Simulation summary

monoclinic HfO2 (#14), Mo(Hf) center, charge -1, spin 3/2, about C1 symmetry, nucleus: Hf with 7 O at 2.05 to 2.24 Å, 3.16 Å from the atom with the most spin by HSE06 (remark: hardly checked against measurements for such a metal; the isotropic part lacks core polarization) -> isotropic ¹⁷⁷Hf hyperfine coupling a 7.57 MHz, axial ¹⁷⁷Hf hyperfine coupling b (A∥ = a + 2b) -0.17 MHz